Computed values

With r2SCAN, we obtain for fcc Ir symmetric tilt Σ5 (210)/[001] GB with Al solute (Ir substitutional site, 1.2 Å off the boundary plane, 1 solute/0.83 nm²) (remark: this method missed its lab check) an E_seg relative to a substitutional site in bulk Ir (negative if bound) of -0.41 eV.